Simulation summary

crystal	symmetry	method	remark	ΔH_mix relative to YSi2 (I41/amd) and YSn2 (I41/amd) [meV per atom]
ordered YSn0.75Si1.25	#5	HSE06	doubtful: the cell and its end members may not have kept one structure	73.73
YSnSi	#43	HISS	doubtful: the cell and its end members may not have kept one structure	84.63